Calculated properties

Q: What does drift-diffusion with the PBEsol/HSE06 barrier give for the TiC metal gate on 2.2 nm of HfO2 over 0.4 nm of SiO2 with 1 aluminum atom(s) in the capping plane, 3 oxygen-plane and 4 contact-plane sites vacant, and 1 nitrogen plus 2 oxygen atoms in the second plane?
A: The VT is 0.662 V and the channel charge density is 0.906 10¹²/cm².

Q: What does our DFT code (LDA) give for the HfN-gated HfO2/SiO2 bilayer (2.3 nm/0.7 nm) containing 1 cap-plane Al and 2 second-plane O atoms plus 3 oxygen-plane and 4 contact-plane vacancies?
A: The VT is -0.203 V, the log10 of the gate leakage current density is -3.74 A/cm², the effective workfunction is 4.01 eV and the work of separation per unit area is 7.63 J/m^2.

Task: estimate the DFT code (LDA) result for the 1.8-nm HfO2/0.7-nm SiO2 dielectric stack with ZrN top electrode (1 Zr at cap plane, 2 N at oxygen plane, 4 Hf at contact plane, 2 C at second plane).
Answer: VT -0.00689 V, effective workfunction 4.20 eV and work of separation per unit area 6.52 J/m^2

Task: estimate the VASP (PBE) result for TiN on 1.8 nm HfO2 and 0.5 nm SiO2, cap plane with 1 Y, oxygen plane with 3 N, contact plane with 4 W.
Answer: VT 0.303 V, log10 of the gate leakage current density -2.69 A/cm², channel charge density 7.24 10¹²/cm² and effective workfunction 4.50 eV

Task: estimate the VASP (PBE) result for TaC on 2.75 nm HfO2 and 0.5 nm SiO2, oxygen plane with 3 N, contact plane with 1 Mo and 3 Ru.
Answer: VT 0.536 V, log10 of the gate leakage current density -8.52 A/cm², channel charge density 2.27 10¹²/cm² and effective workfunction 4.74 eV

Q: What does VASP (PBE) give for MoC/1.8-nm HfO2/0.4-nm SiO2 with 1 cap-plane Sc, 3 oxygen-plane N and 2 contact-plane Re atoms?
A: The VT is 0.450 V, the log10 of the gate leakage current density is -2.78 A/cm² and the effective workfunction is 4.64 eV.

Q: What does drift-diffusion with the PBEsol/HSE06 barrier give for MOS stack (gate WC, dielectric 2.8 nm HfO2, IL 0.4 nm SiO2) with 2 Mo and 2 Pt at the contact plane and 1 N at the O plane?
A: The VT is 0.780 V and the channel charge density is 0.0363 10¹²/cm².

Q: What does VASP (PBE) give for MOS stack (gate NbC, dielectric 2.8 nm HfO2, IL 0.6 nm SiO2) with 3 of the O-plane sites and 4 of the contact-plane sites unoccupied?
A: The VT is 0.216 V, the log10 of the gate leakage current density is -7.44 A/cm², the channel charge density is 6.74 10¹²/cm² and the effective workfunction is 4.43 eV.